r2SCAN+rVV10 gives a substrate-free Hf₀.₅Zr₀.₅O₂ film with a thickness of 6 cation layers, cut parallel to the (001) plane of the polar Pca21 crystal (polar axis c, Hf and Zr in alternate planes, 1×2 cell, with 2 × (OH⁻ added on the positive face and H⁺ added on the negative face), doped with 2 Y for Hf and 1 O vacancy per 53 Å² cell, dopants in the middle layers) (remark: not checked against measurements; the doped film is only metastable; includes a lasting rearrangement of the host; sensitive to the arrangement of H; its sign can depend on which middle layer the dopants took) a change on doping in the vacuum-level step (polarization's positive face minus polarization's negative face) of -0.74 eV.

HSE06 hybrid DFT gives V_O near the orthorhombic Hf₀.₅Zr₀.₅O₂(100)/amorphous SiO₂ interface (1.8 Å into the orthorhombic Hf0.5Zr0.5O2 from interface 1, total charge 0, reaction: the O vacancy + H2 → 2 H on its cations) (remark: one path at one site in one model; an end point may not be fully relaxed; more than one step, with one saddle converged; the path dips below its end; not checked against measurements) a reverse barrier of 1.59 eV.

PBEsol ΔSCF on r2SCAN+rVV10 geometries predicts that an O atom (in C9H9O3Ru; bonded to C; O-C 1.17 Å; one of 2 alike) of the adsorbed product of the step Ru(dmbd)(CO)3 → C9H9O3Ru* + H* (Ru(dmbd)(CO)3 dissociates at a C-H bond of one of the diene's methyls; dmbd = 2,3-dimethylbutadiene) on bare Pt(111) slab (at a coverage of 0.94/nm²) (remark: not checked against measurements; the program warned about the relaxation's electronic state; the product may have lower forms) has a core-level O 1s binding-energy shift (relative to O bonded to C in gaseous Ru(dmbd)(CO)3, after adding the adsorbate-free surface's work function) of -2.14 eV.

rev-vdW-DF2 gives 2L MoSe₂ (3R, AbA/BcB) (stacking order: bottom → top, anions: uppercase) (remark: not checked against measurements; sensitive to the choice of valence shells) an interlayer spacing between the facing atomic planes of 3.157 Å.

PBE0-D3(BJ) on r2SCAN+rVV10 geometries predicts that the reaction Si-N + NH3 → Si-NH2 + H-N of one molecule with one Si-N bond in amorphous SiBCN with 8% H (modelled as Si28B24N54C8H10) (at one 1.74 Å bond picked as typical, with the attacked Si bonded to 4 N, and the leaving N to 1 B and 2 Si at angles of 116° and 121° to the bond) (remark: the glass is a bond-switching model; this glass's gap and easiest reactions may be those of defects) has a calculated gap of the cell at Γ (before the molecule comes) of 4.30 eV and a calculated gap of the cell at Γ (with the molecule beside it, before it reacts) of 4.27 eV.

B3LYP-D4/C-PCM predicts that aqueous-phase Si–H scission of SiH₃-H by the OH⁻ ion (3 additional explicit H₂O, etchant at 1 mol L⁻¹, associative reaction path) (remark: this method missed its lab check) has a Gibbs energy rise at 25 °C (between the two points that set ωB97M-V's barrier) of 90.6 kJ/mol.

DFT (PBEsol) predicts that a SrTiO₃–BaZrO₃ perovskite superlattice with (110) orientation (3 and 1 cation planes in turn, stress-free, space group Pmc21, pseudocubic axes a ≤ b) (remark: not checked against measurements; the cell is polar, so this may be a frozen ferroelectric's response; its symmetry isn't settled; omits the quantum motion that keeps real SrTiO3 non-polar) has an ionic polarization from formal charges of 20.5 μC/cm².

DLPNO-CCSD(T)/CBS//B3LYP-D4 plus ωB97M-V/SMD solvation gives the Si-N cleavage reaction in the SiN_x wet etch by aqueous HF (model cluster Si(NH₂)₂F-NHSiH₃) (3 additional explicit waters, etchant concentration 1 mol/L, associative mechanism, alternative to the lowest-energy path located) (remark: this method missed its lab check; ωB97M-V's Si-N barriers are far below those from measured etch rates) a Gibbs energy barrier at 25 °C (largest rise from the reactants or any minimum reached first) of 83.9 kJ/mol.

r2SCAN+rVV10 gives single Re adatom on a free-standing pristine 1T-PtSe₂ monolayer (remark: this method missed its lab check) an energy relative to bulk Re (at its deepest site) of 3.40 eV.

r2SCAN+rVV10 predicts that the polar Pca2₁ phase of ZrO₂ with 12.5 cat.% La and F on 6.25% of anion sites (stress-free, one Zr₂₈La₄O₆₀F₄ SQS, homogeneous ferroelectric reversal along the tetragonal-mediated path) has a volume per cation site (at the transition state) of 35.71 Å³ and a calculated band gap (at the transition state) of 4.5 eV.

rev-vdW-DF2 predicts that a parallel bilayer of InSe sliding from AbbA BccB to AbbA CaaC stacking (at -2% biaxial strain, sites lettered from the bottom, anions in capitals) (remark: not checked against measurements) has a lattice constant (fixed at the lone layer's with this strain) of 3.954 Å, a change in the electrostatic potential step (vacuum above minus below) of 30.7 mV, a switchable 2D polarization (half the magnitude of the change in the vertical dipole per area) of 0.136 pC/m, a 2D elastic constant C11 of one layer of 58.7 N/m and a 2D elastic constant C12 of one layer of 18.0 N/m.

r2SCAN meta-GGA predicts that Co incorporated on the Hf sublattice (CoHf) in ordered Hf₀.₅Zr₀.₅O₂ (Pc, no. 7) (spin-polarized, total moment 5 μB at charge state 0 and 4 μB at charge state -1) (remark: the same atoms are lower as another defect; the spin is unsure; such energies were too low in their lab check) has a vertical emission energy if radiative (electron capture at charge 0) of 3.18 eV.